DFT results

crystal  space group  theory  magnetic moment [Bohr magnetons per atom]
Ag₃AuMg₄Sb₄  I-4c2  r²SCAN+rVV10  0.00
LaMoO₆SrTi  Pc  r²SCAN+U  0.00
cubic zirconium oxysulfide  -  r²SCAN+rVV10  0.00
TaTe₆Zr  Pm  r²SCAN+D4  0.00